Computed values

I-42m Cu2CdGeSe4(001) grown on Pnma SrSnO3(010) | r²SCAN+rVV10 | work of separation 0.83 J/m² | shortest distance across 2.02 Å | interface dipole -0.42 eV
P4/mmm MnPt(110) grown on P-3m1 HfS2(0001) | r²SCAN+rVV10 (remark: this method failed a lab check: work of separation) | work of separation 1.13 J/m²
Se on the shared Ge/Si sublattice at the interface of PtSi(110) with Si0.5Ge0.5(111), 0.63×10¹⁴ per cm² | r2SCAN meta-GGA (remark: the reference site may not be converged; an idealized interface; this method failed its lab check) | segregation energy (from the interior of Si0.5Ge0.5) -1.65 eV | segregation energy (from the interior of PtSi) -2.48 eV
Fm-3m Mg2Ge(111)/P-3m1 HfSe2(0001) heterojunction | r²SCAN+rVV10 with HSE06 band edges | valence offset (film less substrate) 0.86 eV | conduction offset (film less substrate) 0.28 eV
P-4m2 InGaAs2(100) [zincblende (110)]/Cmcm MgTi2O5(001) heterojunction | r²SCAN+rVV10 with HSE06 band edges | valence offset (film less substrate) 2.80 eV | conduction offset (film less substrate) -1.09 eV
HfMo2 contact on BP(110) | r²SCAN with HSE06 band edges (remark: this method failed its lab check) | electron barrier 1.02 eV | hole barrier 0.92 eV
1L-MoSi2N4/1L-BiI3 | r²SCAN+rVV10 with HSE06 band edges (remark: this method failed a lab check: barrier for holes) | hole barrier from the lower sheet into the upper -0.835 eV
Pm-3m RuAl(110) on a F-43m AlSb(110) substrate | r²SCAN+rVV10 with HSE06 band edges (remark: this method failed a lab check: a barrier's change between two metals on one substrate) | electron barrier 0.90 eV | hole barrier 0.66 eV
ZrN contact on GaN(000-1) | r2SCAN meta-GGA | interface energy 0.62 J/m²
Pnma YF3(010) grown on F-43m ScNiBi(110) | r²SCAN+rVV10 | work of separation 0.69 J/m² | shortest distance across 2.15 Å | interface dipole -0.32 eV
sulfur replacing carbon at the interface of TiC(111) with 4H-SiC(0001), 3.05×10¹⁴ per cm² | HSE06 hybrid DFT (remark: the cell has a built-in field; a lone dopant may differ; an idealized interface; the same calculation in r2SCAN failed its lab check on Si and Ge) | electron barrier 1.17 eV | hole barrier 1.97 eV
Cmc21 Cs2Se3(010)/C2/m Al2O3(100) heterojunction | r²SCAN+rVV10 with HSE06 band edges | valence offset (film less substrate) 3.01 eV | conduction offset (film less substrate) -1.99 eV